Task: estimate the DFT-PBE result for WC-type vanadium mononitride.
Answer: density 6.264 g/cm³, mean distance to the nearest neighbour 2.063 Å, lattice constant a 2.741 Å, lattice constant c 2.647 Å and shortest distance from V to another atom 2.063 Å
Experimentally, VN (face-centred cubic, Fm-3m) has a density of 6.13 g/cm³.

Q: What does DFT (r2SCAN) give for IrMoO5 in No. 51?
A: The formation energy is -1.44 eV/atom.

Q: What does DFT-PBE give for CoFe6Ge6Hf4 in No. 229?
A: The volume is 14.3 Å³/atom.

Task: estimate the PET-OMat-S (machine-learned potential) result for Si4VW in No. 38.
Answer: shear modulus (Hill average) 96.70 GPa and Young's modulus (Hill average) 246.4 GPa